Calculated properties

Within DFT-PBEsol, CsLuCdBr6 in P312 is found to have an ε_s of 7.1.

trigonal MgIr₂Sn₂ in P3̄m1, no. 164 (+1.5% biaxial strain in the (11-20) plane, other dimensions held) was studied in DFT-r2SCAN, where its density of states N(E) averaged over approximately E_F ± 0.2 eV equals 0.385 states/eV per atom, its energy relative to the unstrained structure equals 8.470 meV/atom and its average in-plane stress (σ_xx + σ_yy)/2 (tensile > 0) equals 4.636 GPa.

Within DFT-PBEsol, tetragonal Pd₄Au₃Al in I4/mmm, no. 139 is found to have a cell volume per atom of 15.3 A^3/atom.

tetragonal V₂PdCu in P4/mmm, no. 123 (on the lattice of V2NiCu) was studied in DFT-PBEsol, where its density of states N(E) averaged over approximately E_F ± 0.2 eV equals 0.940 states/eV per atom, its ⟨v_F⟩ equals 3.711 10⁵ m/s, its Drude plasma energy ħω_p averaged over directions equals 6.084 eV, its basal-plane Drude plasma energy ħω_p equals 6.644 eV, its intraband plasma frequency ω_p (E ∥ c) equals 4.772 eV and its orientationally averaged ρλ figure of merit equals 5.982 10⁻¹⁶ Ω m².

Within GFN1-xTB (tight binding), cubic Ir₇Al in Fm3̄m, no. 225 is found to have a cell volume per atom of 14.3 A^3/atom.

Within DFT (LDA), MgScPtRh in F-43m is found to have a ⟨v_F⟩ of 4.139 10⁵ m/s.

MgIn2Te4 in P-42m was studied in DFT-r2SCAN, where its electron band mass equals 0.15 mₑ.

Within DFT-HSE06, orthorhombic Zr₂Pt in Immm, no. 71 is found to have a density of states N(E) averaged over approximately E_F ± 0.4 eV of 0.451 states/eV per atom, a G_VRH of 63.04 GPa, an E_Hill of 165.5 GPa, a highest zone-center phonon frequency of the computed cell of 245.7 cm^-1, a Hill-averaged Poisson ratio of 0.313 and a polycrystalline longitudinal sound velocity of 4.684 km/s.

Within DFT-HSE06, LiCuH in P4/mmm is found to have a formation energy of 0.05 eV per atom.

Ni3Ge in P63/mmc (+2.4% uniaxial strain along [1-100]) was studied in DFT-PBEsol, where its lowest q = 0 optical phonon frequency ν_opt (minus sign if imaginary) equals 34.29 cm^-1.

GaVO4 in Cmcm was studied in DFT-HSE06, where its lowest q = 0 optical phonon frequency ν_opt (minus sign if imaginary) equals 157.5 cm^-1.

Within PBEsol+D3(BJ), trigonal CaZn₇O₈ in P3m1, no. 156 (+0.75% biaxial strain in the (10-10) plane) is found to have a theoretical E_g of 1.18 eV.

trigonal Cd₃Ga₂ in P3̄m1, no. 164 was studied in DFT-PBEsol, where its crystallographic density D_x equals 7.271 g/cm³, its average nearest-neighbour interatomic distance equals 2.832 Å, its a-axis lattice constant equals 4.508 Å, its c equals 6.184 Å and its Cd-site bond distance averaged over the first neighbor shell equals 3.059 Å.

Within LDA+U, tetragonal NaSmO₂ in I4₁/amd, no. 141 is found to have a cell volume per atom of 13.9 A^3/atom.

Hf2MoAg in P4/mmm was studied in DFT-r2SCAN, where its ρλ perpendicular to the c-axis equals 11.22 10⁻¹⁶ Ω m² and its out-of-plane (c-axis) ρλ product equals 10.51 10⁻¹⁶ Ω m².

Within HSE06+D3(BJ), trigonal HfZr₂Se₃Te₃ in P3m1, no. 156 (at 3 GPa) is found to have a cell volume per atom of 24.2 A^3/atom.

trigonal ordered Hg₀.₂₅Zn₀.₇₅Se₀.₇₅Te₀.₂₅ in P3m1, no. 156 was studied in DFT-PBEsol, where its lowest q = 0 optical phonon frequency ν_opt (minus sign if imaginary) equals 24.89 cm^-1, its directionally averaged lattice thermal conductivity κ_L at 300 K equals 2.735 W/(m·K), its κ_L perpendicular to c at 300 K equals 3.335 W/(m·K) and its average lattice thermal conductivity of the isotopically pure crystal at 300 K equals 2.792 W/(m·K).

Nb2W2RuC5 in P3m1 was studied in DFT-PBEsol (remark: without LO-TO splitting), where its highest phonon wavenumber at q = 0 (without LO–TO splitting) equals 735 cm^-1.

cubic MoCr₂Al in Fm3̄m, no. 225 was studied in AM05, where its lowest q = 0 optical phonon frequency ν_opt (minus sign if imaginary) equals 210.5 cm^-1.

Within PET-OMat-S (machine-learned potential), tetragonal Rh₂ZnIn in P4/mmm, no. 123 (+2% biaxial strain in the (110) plane) is found to have a lowest q = 0 optical phonon frequency ν_opt (minus sign if imaginary) of 103.5 cm^-1.

Within DFT-HSE06, cubic Co₂MnIn in Fm3̄m, no. 225 is found to have a theoretical E_g of 0.00 eV.

Within DFT-HSE06, orthorhombic Sc₂SnN in Immm, no. 71 is found to have a lowest q = 0 optical phonon frequency ν_opt (minus sign if imaginary) of -50.65 cm^-1.

Within DFT (LDA), hexagonal SnCu in P6/mmm, no. 191 is found to have a formation energy of 0.11 eV per atom.

Within DFT-r2SCAN, Co4Al4SiGe in C2/m is found to have a cell volume per atom of 12.9 A^3/atom.

Within PET-OMAD-S (machine-learned potential), orthorhombic In₂GaBBi₂Sb₂ in Pmm2, no. 25 is found to have a cell volume per atom of 29.8 A^3/atom.

tetragonal MgTiAgIn in P4mm, no. 99 was studied in DFT-PBEsol, where its lowest q = 0 optical phonon frequency ν_opt (minus sign if imaginary) equals 85.62 cm^-1, its e-ph resistivity at 300 K (I ∥ ab) equals 24.85 μΩ cm, its ρ_c (phonon-limited, 300 K) equals 23.44 μΩ cm, its electron-phonon interaction constant lambda equals 0.299 and its electron mean free path λ (300 K) equals 6.169 nm.

hexagonal SrAl₂P₂ in P6₃/mmc, no. 194 was studied in DFT-r2SCAN, where its orientationally averaged effective hole mass (harmonic average) equals 0.222 mₑ.

Within MACE-MPA-0 (machine-learned potential), orthorhombic ordered Rb₀.₅K₀.₅AuS in Amm2, no. 38 is found to have a cell volume per atom of 31.4 A^3/atom.

Within DFT-r2SCAN, cubic TiZn₆Rh in Fm3̄m, no. 225 is found to have an electron-phonon interaction constant lambda of 0.402 and an electron mean free path λ (300 K) of 4.579 nm.

Within vdW-DF-cx, monoclinic HfWMo₂Se₈ in C2, no. 5 (remark: doubtful: it includes the strain energy of another functional's geometry) is found to have a formation energy of -0.70 eV per atom.

Within MACE-MPA-0 (machine-learned potential), BaAgGe3 in I4mm is found to have a C44 of 25.68 GPa, a Hill-averaged Poisson ratio of 0.341, a polycrystalline longitudinal sound velocity of 3.489 km/s, a shear sound speed (polycrystalline) of 1.713 km/s and a θ_D from the mean sound velocity of 199.0 K.

InGaAl3As5 in Imm2 was studied in DFT-HSE06, where its theoretical E_g equals 1.80 eV.